First-principles data

## Mn3Fe7Co2Pd2 (P4mm)
SevenNet-l3i5 (machine-learned potential) results
formation energy from the elements: -0.1 eV per atom

## NaCl-type plutonium monobismuthide
MACE-MPA-0 (machine-learned potential) results
isotropic aggregate V_P: 2.516 km s⁻¹
S-wave velocity of the polycrystalline material: 1.342 km s⁻¹
Debye temperature from elastic wave velocities: 138.2 K

## CaOF (C2/m), +2.4% biaxial strain in the (001) plane
DFT-HSE06 results
conduction-band effective mass: 0.95 m_0

## Zr6HgZn (Pm-3)
DFT-PBEsol results
cell volume per atom: 20 A^3/atom